We ran HSE06 on AlInTiHf (space group P4mm) and found that its density of states within about 0.4 eV of the Fermi level is 0.549 states/eV per atom.
We ran PBEsol on CdCoLa2Mg (space group P4/mmm) and found that its density of states within about 0.4 eV of the Fermi level is 0.836 states/eV per atom.
We ran PBEsol on Os2MnCoSn8 (space group P422) (1 + 1 superlattice) and found that its density of states within about 0.4 eV of the Fermi level is 0.614 states/eV per atom, its spin polarisation near the Fermi level is -17.82 % and its largest spin moment on one atom is 2.778 μB.
When IrTiHf (space group Imma) is calculated with r2SCAN, the density of states within about 0.4 eV of the Fermi level is 0.666 states/eV per atom.
We ran vdW-DF-C09 on SnInCu6 (space group P4/nmm) (SL with (m, n) = (2, 2)) and found that its density of states within about 0.4 eV of the Fermi level is 0.264 states/eV per atom.
When AlScTe2 (space group P-6m2) (SL with (m, n) = (2, 2)) is calculated with r2SCAN+D3(BJ)-ATM, the density of states within about 0.4 eV of the Fermi level is 0.483 states/eV per atom.
When AlNi2Ta (space group Fm-3m) is calculated with r2SCAN, the density of states within about 0.4 eV of the Fermi level is 0.581 states/eV per atom, the shear modulus (Hill average) is 64.72 GPa, the Young's modulus (Hill average) is 176.1 GPa, the elastic constant C11 is 257.9 GPa, the elastic constant C12 is 186.6 GPa and the elastic constant C44 is 96.48 GPa.
When Cr4BC (space group P4/mbm) (SL with (m, n) = (2, 2)) is calculated with PBEsol, the density of states within about 0.4 eV of the Fermi level is 0.839 states/eV per atom, the shear modulus (Hill average) is 176.3 GPa, the Young's modulus (Hill average) is 449.4 GPa, the Poisson's ratio (Hill average) is 0.275, the longitudinal speed of sound in a polycrystal is 8.889 km/s and the transverse speed of sound in a polycrystal is 4.956 km/s.
When CoFeMn2 (space group C2/m) (SL with (m, n) = (2, 2)) is calculated with PBEsol, the density of states within about 0.4 eV of the Fermi level is 1.304 states/eV per atom.
When Ga2SbAs (space group P3m1) (SL with (m, n) = (1, 1)) is calculated with LAK, the density of states within about 0.4 eV of the Fermi level is 0.026 states/eV per atom.
When Cu2Co8WTa (space group P-4m2) (SL with (m, n) = (2, 2)) is calculated with r2SCAN, the density of states within about 0.4 eV of the Fermi level is 0.990 states/eV per atom, the spin polarisation near the Fermi level is -44.80 % and the largest spin moment on one atom is 1.604 μB.
When SnFe4Mn2Si (space group P4/mmm) (SL with (m, n) = (1, 1)) is calculated with PBEsol+SOC, the density of states within about 0.4 eV of the Fermi level is 0.890 states/eV per atom, the largest spin moment on one atom is 2.914 μB and the largest orbital moment on one atom, in size is 0.023 μB.
We ran OFR2 on Nb2Co3Si (space group P63/mmc) and found that its density of states within about 0.4 eV of the Fermi level is 1.127 states/eV per atom.
When Ni2TeSe6 (space group P-31m) is calculated with TASK, the density of states within about 0.4 eV of the Fermi level is 0.517 states/eV per atom.
We ran rSCAN on Ga2HgAgO4 (space group P-6m2) and found that its density of states within about 0.4 eV of the Fermi level is 0.257 states/eV per atom.
When CuPdTi2Hf2 (space group Cmmm) (SL with (m, n) = (1, 1)) is calculated with MS-PBEl, the density of states within about 0.4 eV of the Fermi level is 0.672 states/eV per atom.
When InCr2Y2 (space group Cmmm) is calculated with HSE06, the density of states within about 0.4 eV of the Fermi level is 0.596 states/eV per atom.
We ran r2SCAN on Pt3Al3Ti2 (space group R-3m) (SL with (m, n) = (2, 2)) (remark: doubtful: the average over energy may be far from the value at the Fermi level itself, and can even change the other way) and found that its density of states within about 0.4 eV of the Fermi level is 0.595 states/eV per atom.
When RuB2 (ruthenium diboride) (space group Pmmn) is calculated with revTPSS, the density of states within about 0.4 eV of the Fermi level is 0.244 states/eV per atom.
We ran PBEsol on GaCoFeGe (space group P4/mmm) (SL with (m, n) = (2, 2)) and found that its density of states within about 0.4 eV of the Fermi level is 0.674 states/eV per atom, its spin polarisation near the Fermi level is 5.98 % and its largest spin moment on one atom is 0.397 μB.
We ran r2SCAN+SOC on TiHfN (space group P2/m) and found that its density of states within about 0.4 eV of the Fermi level is 0.614 states/eV per atom.
We ran r2SCAN on AlGa2BP3Sb (space group P3m1) (SL with (m, n) = (2, 2)) and found that its density of states within about 0.4 eV of the Fermi level is 0.145 states/eV per atom.
We ran OFR2 on Ti3Zr3Sc2P4 (space group Pmn2_1) (SL with (m, n) = (2, 2)) and found that its density of states within about 0.4 eV of the Fermi level is 0.706 states/eV per atom.
When VZn2Se2S2 (space group P-4) (SL with (m, n) = (2, 2)) is calculated with PBEsol+SOC, the density of states within about 0.4 eV of the Fermi level is 0.319 states/eV per atom, the largest spin moment on one atom is 1.060 μB and the largest orbital moment on one atom, in size is 0.017 μB.
We ran WC on TiAu2 (space group P6/mmm) and found that its density of states within about 0.4 eV of the Fermi level is 0.719 states/eV per atom.
When Sn2Ti4CP (space group P-6m2) (SL with (m, n) = (2, 2)) is calculated with LDA, the density of states within about 0.4 eV of the Fermi level is 0.616 states/eV per atom.
When MoCrP2 (space group P-6m2) (SL with (m, n) = (4, 4)) is calculated with r2SCAN-L, the density of states within about 0.4 eV of the Fermi level is 0.562 states/eV per atom.
We ran mBEEF on TaNi4Zn (space group F-43m) and found that its density of states within about 0.4 eV of the Fermi level is 0.740 states/eV per atom.
We ran rev-vdW-DF2 on MoNbSe4 (space group R3m) (SL with (m, n) = (2, 2)) and found that its density of states within about 0.4 eV of the Fermi level is 0.403 states/eV per atom.
When GaInV4C2 (space group P-6m2) (SL with (m, n) = (1, 1)) is calculated with SCAN+rVV10, the density of states within about 0.4 eV of the Fermi level is 0.609 states/eV per atom.
When CuAu2 (space group Cmcm) is calculated with mBEEF, the density of states within about 0.4 eV of the Fermi level is 0.270 states/eV per atom.
When SnHgSe (space group Cmme) is calculated with AM05, the density of states within about 0.4 eV of the Fermi level is 0.163 states/eV per atom.